First-principles data

At the BEEF-vdW on rev-vdW-DF2 geometries level, an ordered monolayer of the carboxylic acid C7H5F9O2 (R-COOH → RCOO* + ½ H2, R = 1H,1H,2H,2H-perfluorohexyl) on bare Cu(111) (remark: this kind of calculation missed its lab check) shows a packing density with the lowest energy per molecule (out of 2.6, 3.04 and 3.64) of 3.64 molecules/nm².